- OH-terminated α-cristobalite SiO2(101) bearing 4.9 single Si–OH groups per square nanometer, surface O atom (bonded to H and Si, and to W of the adsorbate; donating an H bond to O; 0.1 Å below the adsorbate-free surface's top heavy atom) beside the adsorbed product of the step O-WCl4* + H2O → O-WCl3(OH)* + HCl (earlier: WCl5 binds at O-H and loses Cl as HCl), surface coverage 0.61 nm⁻²: r2SCAN on r2SCAN+rVV10 geometries (remark: the product may have lower forms) O Bader charge (ground state) -1.46 e, O Bader charge (core-hole state, incl. hole charge) -0.91 e
- hydroxylated alpha-phase Al2O3 (0001) with 15.3 × 10¹⁴ bridging OH groups per cm², surface O atom (bonded to 2 Al, and to Ir of the adsorbate; accepting an H bond from O; 0.1 Å below the adsorbate-free surface's top heavy atom) beside the adsorbed product of the step O-H* + Ir(acac)3 → O-Ir(acac)2* + Hacac, surface coverage 0.73 nm⁻²: r2SCAN on r2SCAN+rVV10 geometries (remark: the product may have lower forms) O Bader charge (ground state) -1.40 e, O Bader charge (core-hole state, incl. hole charge) -0.84 e
- clean m-HfO2(-111), O atom (bonded to Mo) of intact adsorbed MoO2Cl2, surface coverage 0.76 nm⁻²: r2SCAN on r2SCAN+rVV10 geometries O Bader charge (ground state) -0.73 e, O Bader charge (core-hole state, incl. hole charge) -0.48 e, core-hole-induced increase in the adsorbate's Bader electron count (overestimates CT) 0.40